| Crystal | Symmetry | Functional | Result |
|---|---|---|---|
| MnGdTlS₃ | Cmcm | r2SCAN+rVV10 | DOS effective mass md* of the conduction band 4.4 m_e; Nc at 300 K 2.3e+20 cm^-3; ΔE to next CB (same spin) 0.08 eV; effective mass of holes 1.6 m_e; hole DOS effective mass 2.7 m_e; Nv at 300 K 1.1e+20 cm^-3 |
| CuSmBaS₃ | Cmcm | r²SCAN | DOS effective mass md* of the conduction band 0.66 m_e; Nc at 300 K 1.3e+19 cm^-3; gap to the next-higher conduction band 0.50 eV; effective mass of holes 1.1 m_e; hole DOS effective mass 1.2 m_e; Nv at 300 K 3.2e+19 cm^-3 |
| Hf₂ZnSrN₄ | Cmcm | r²SCAN | DOS effective mass md* of the conduction band 0.70 m_e; Nc at 300 K 1.5e+19 cm^-3; gap to the next-higher conduction band 0.21 eV; effective mass of holes 0.78 m_e; hole DOS effective mass 0.83 m_e; Nv at 300 K 1.9e+19 cm^-3 |
| KYB₄H₁₆ | Cmcm | r²SCAN | DOS effective mass md* of the conduction band 2.7 m_e; Nc at 300 K 1.1e+20 cm^-3; gap to the next-higher conduction band 0.00 eV; effective mass of holes 5.0 m_e; hole DOS effective mass 4.4 m_e; Nv at 300 K 2.3e+20 cm^-3 |